- the gas-phase dissociation FeO(OH) → FeO + OH: ωB97M-V//ωB97X-D3(BJ) (remark: not checked against measurements; unsure, as CCSD(T) disagrees; the double hybrid and the other functionals disagree; a ground state's spin is unsure) dissociation energy at 0 K 3.77 eV
- amorphous Ga-Zn oxide (Ga:Zn = 1:1), Ga atom (neighbours O at 1.82, 1.83, 1.84 and 1.88 Å; H at 2.08 Å; nearest metal Zn at 2.87 Å; 2.0 Å from the defect) at an O vacancy holding two H (charge +1; as two H on metals; the missing O was bonded to 2 Ga and 1 Zn; nearest metals Ga at 2.0 Å, Zn at 2.0 Å, Ga at 2.4 Å, Zn at 3.1 Å and Ga at 3.2 Å): r²SCAN (remark: a learned potential made the glass; the structure isn't a minimum in HSE06; this form is never the stable one in HSE06) site-projected s spin magnetisation (PAW sphere) -0.002 electrons, p contribution to the atom's net spin in its projector augmented-wave (PAW) sphere 0.003 electrons, l = 2 spin population in the atom's PAW augmentation sphere 0.011 electrons
- hydroxylated m-ZrO2(-111) slab carrying 4.5 bridging OH per nm², reaction O-H* + MoCl5 → O-MoCl4* + HCl at a full inhibitor layer of aniline (bound by aniline + OH* → C6H6N* + H2O; 2.3 per nm²), less one molecule per cell,, cell footprint 1.33 nm², gas pressure set to 10 Pa: transition-state theory on HSE06-D3(BJ)//r²SCAN+rVV10 (remark: not checked against measurements; its electronic state is in doubt; with estimated vibrations) log10 of the site-normalized net reaction rate in s⁻¹ at 250 °C, with competing channels neglected 4.1, log10 of the site-normalized net reaction rate in s⁻¹ at 400 °C, with competing channels neglected 4.1, log10 of the site-normalized net reaction rate in s⁻¹ at 550 °C, with competing channels neglected 4.0
- 180° DW on (010) in o-Hf0.964Y0.018Nb0.018O2 (Pca21), tetragonal pattern in antiphase across the wall, in-register polar layers, local Pbca (space group 61) arrangement, 168-site random-alloy model, one configuration only: HSE06 on r²SCAN+rVV10 geometries (remark: not checked against measurements) wall energy -9 mJ/m²
- Si monovacancy near the SiO2/Si(001) interface (model 3), 8.8 Å on the Si side of interface 2, site bonded to 4 Si atoms: r²SCAN (remark: one site in one model; the same calculation in HSE06 missed its lab check) effective correlation energy U_eff at charge state +1 0.25 eV
- PdAl in P213, off-center Cl on Pd's site: r²SCAN + defect scattering theory (remark: not checked against measurements) dρ_0/dc (c → 0) 59.9 μΩ cm per at.%
- O dangling bond (back-bonded to two Al atoms) with added H near the amorphous Al2O3/monolayer MoS2 interface, within non-crystalline Al2O3, 1.8 Å from interface no. 1: r²SCAN+rVV10 (remark: one site in one model; a lower structure may be missing; not checked against measurements) binding energy (positive if bound) relative to a free H atom (Fermi level at the VBM of monolayer MoS2) 5.03 eV, binding energy (positive if bound) relative to a free H atom (Fermi level at mid-gap of monolayer MoS2) 4.17 eV, binding energy (positive if bound) relative to a free H atom (Fermi level at the CBM of monolayer MoS2) 3.30 eV
- gas-phase reaction Al(CH3CH(CH3)O)(CH3)2 + SiF(OH)(OSiH3)2 → Al(OSiF(OSiH3)2)(CH3CH(CH3)O)(CH3) + CH4, second reactant: a molecular model of a silanol beside a fluoride; surface modeled: silica: ωB97M-V//ωB97X-D3(BJ) (remark: not checked against measurements) enthalpy of the singlet transition state relative to the separated reactants at 298 K -40.6 kJ/mol
- amorphous SiO2 surface with an OH density of 4.1 nm⁻², reaction OH* + OctPO3H2 → C8H18O3P* + H2O (OctPO3H2 = octylphosphonic acid), slab cell with a surface area of 2.90 nm²: optB88-vdW//r²SCAN+rVV10 (remark: not checked against measurements; one patch of a glass that a learned potential made; the slab has a lower form) energy change of reaction from isolated reactants to adsorbed products -1.55 eV, ΔE, separated reactants → separated products -1.35 eV, gaseous product desorption energy 0.20 eV
- gas-phase silylation Sc(MeCp)3 + SiH4 → Sc(MeCp)2(SiH3) + MeCpH, MeCpH: 1-methylcyclopentadiene: ωB97M-V//ωB97X-D3(BJ) transmission coefficient κ (Eckart tunneling, highest TS, 100 °C) 2.2, transmission coefficient κ (Eckart tunneling, highest TS, 200 °C) 1.7, transmission coefficient κ (Eckart tunneling, highest TS, 300 °C) 1.4, transmission coefficient κ (Eckart tunneling, highest TS, 400 °C) 1.3
- gas-phase dissociation Se(SiMe3)Cl → Se(SiMe3) + Cl: PBE0-D3(BJ)//ωB97X-D3(BJ) (remark: not checked against measurements) dissociation energy at 0 K 2.67 eV
- TiBr4(ads) + AlCl3(ads) → AlBrCl3(ads) + TiBr3(ads) on Al-terminated γ-TiAl(110): rev-vdW-DF2 (remark: this method missed its lab check; close to its periodic image, so may depend on the cell's size; further bonds break past the saddle) energy barrier measured from the isolated adsorbed reactants 0.86 eV
- Nb,N-codoped polar orthorhombic HfO2 (Pca2₁) with Nb on 12.5% of cation sites and N on 6.25% of anion sites, fully relaxed, single Hf28Nb4O60N4 SQS: r²SCAN+rVV10 (remark: not checked against measurements) B_H 229 GPa, isotropic aggregate shear modulus, (G_V + G_R)/2 120 GPa
- Cl on O's site in amorphous InGaZnO4 of low density (5.53 g/cm³), charge -1, as a chloride ion, with two electrons trapped near it, with Cl bonded to Ga at 2.46 Å, In at 2.57 Å, In at 2.67 Å, In at 2.93 Å: r²SCAN (remark: a learned potential made the glass) highest harmonic vibrational frequency of the defect atoms (host fixed) 271 1/cm, Bader charge on that Cl atom -0.68 e
- 2×1 reconstruction of the clean Si(001) surface, reaction PH3(g) → PH2* + H* (dissociative adsorption; PH2 goes to the Si atom and H to the Ga atom) at the two atoms of one dimer (bare Si and bare Ga), lateral cell area of 2.36 nm²: r²SCAN+rVV10 formed P-Si bond length in the final state (FS) 2.27 Å, formed H-Ga bond length in the final state (FS) 1.55 Å
- 4-atom Bi cluster on bare distorted cubic TaN(100), unreacted with the surface: GGA-PBEsol (remark: the same calculation in r2SCAN+rVV10 missed its lab check; a soft, vacancy-free slab, unlike the real crystal) energy of the heaped or upright form less the flat-lying form 0.88 eV
- freestanding corundum-type Al2O3 (α phase, R-3c) nanosheet with (10-10) faces and a thickness of 12 cation layers, top and bottom surfaces each with 9 H2O added per 62 Å², Miller indices of the 4.8 × 4.8 × 13.0 Å cell: r²SCAN+rVV10 (remark: not checked against measurements) average bond length in cation layer 1 from the surface (averaged over both surfaces) 1.893 Å, average bond length in cation layer 2 from the surface (averaged over both surfaces) 1.890 Å, average bond length in cation layer 3 from the surface (averaged over both surfaces) 1.901 Å, average bond length in cation layer 4 from the surface (averaged over both surfaces) 1.898 Å, average bond length in cation layer 5 from the surface (averaged over both surfaces) 1.899 Å, average bond length in cation layer 6 from the surface (averaged over both surfaces) 1.898 Å
- clean Y2O3(111) surface of the bixbyite phase, reaction Y* + AlCl3(g) → [1 Al in Y's place]* + YCl3(g) at a top Y atom (originally bonded to 5 O), A = 1.94 nm² per surface cell: HSE06-D3(BJ)//r²SCAN+rVV10 (remark: not checked against measurements) reaction energy of the conversion 0.76 eV
- aqueous cleavage of the B-O bond of B(OH)2-OSi(OH)3 (a cluster model of borosilicate glass) by H2O2 (keeping its O-O bond), microsolvated by 3 extra waters, 1 mol/L etchant, associative route: ωB97M-V/SMD//B3LYP-D4 (remark: this method missed its lab check) electronic energy of the exit-channel complex relative to the separated-reactant asymptote -38.0 kJ/mol
- pair of neutral Te and Ir atoms in vacuum, head-on approach along the lowest potential curve found, at the stated c.m. energy: scalar-relativistic PBE0 (remark: not checked against measurements) internuclear separation at closest approach for E = 300 eV 1.013 Å, internuclear separation at closest approach for E = 1000 eV 0.760 Å, internuclear separation at closest approach for E = 3000 eV 0.560 Å
- Al2O3/InAs(001) stack (In-terminated substrate), Al atom (bonded to 5 O at 1.79 to 1.89 Å; 2.9 Å into the amorphous Al2O3 from the interface) in a stack: PBEsol ΔSCF on HSE06 geometries (remark: atoms' shifts narrowly missed their lab check; one small model of the interface; the frozen core made Al's shifts 12% off in test molecules) core-level shift (CLS) of Al 2p from its mean binding energy at interior sites of the amorphous Al2O3 -0.42 eV, initial-state shift ΔE_B of the Al 2p level relative to its mean in the interior of the amorphous Al2O3 -0.29 eV, Al 2p final-state shift vs. the mean BE inside the a-Al2O3 layer -0.13 eV
- gaseous RuMe(CO)2, name: dicarbonyl(methyl)ruthenium: binary-encounter-Bethe (BEB) theory on Hartree-Fock orbitals with an ωB97M-V threshold (remark: not checked against measurements; Hartree-Fock's electronic state may differ from DFT's) total ionisation cross section σ_ion for 10 eV electrons 0.118 Å², total ionisation cross section σ_ion for 12 eV electrons 0.710 Å², total ionisation cross section σ_ion for 15 eV electrons 1.96 Å², total ionisation cross section σ_ion for 20 eV electrons 4.44 Å², total ionisation cross section σ_ion for 30 eV electrons 8.61 Å², total ionisation cross section σ_ion for 50 eV electrons 12.3 Å²
- B2 ScAl in Pm-3m: RPBE + Boltzmann transport (remark: the same calculation in r2SCAN missed its lab check) λ_mfp at 295 K, from ρλ/ρ_e-ph 11.6 nm, current-weighted average mean free path of electrons at 295 K 12.0 nm
- gaseous Mo(NtBu)(OH), name: (tert-butylimido)(hydroxo)molybdenum: ωB97M-V//ωB97X-D3(BJ) (remark: not checked against measurements) vertical IE 7.39 eV, adiabatic IP 6.98 eV, EA (vertical) 0.89 eV, adiabatic electron affinity E_ea 0.97 eV, vertical detachment energy of the anion 0.98 eV